[r2SCAN+rVV10] substitutional Sr_Hf defect at the (010) 180° domain wall of Pca2_1 Hf0.5Zr0.5O2, Pbca-type DW (tetragonal-mode reversal, no polar-layer shift), alternating (001) cation planes, charge state -2, defect site (0, 0, 0) of the nonpolar parent, 53 Å² of DW per defect: min. Sr bond length (most stable DW site) = 2.28 Å, Bader charge of Sr at its most stable site at the domain wall = 1.58 e, distance from Sr to its nearest bonded neighbor in the preferred domain = 2.27 Å, Bader atomic charge of Sr in the domain where it is most stable = 1.58 e